Simulation summary

Calculations on a Si dangling bond (backed by three Si, a model of the Pb1 centre) with added F near the interface of SiO₂ on Si(001) (z = 0.7 Å into Si, with z = 0 at interface 2) with DFT-r2SCAN (remark: one site in one model; shallow levels aren't counted; a lower structure may be missing) yield a stable charge state throughout the Si band gap of 0.00 e.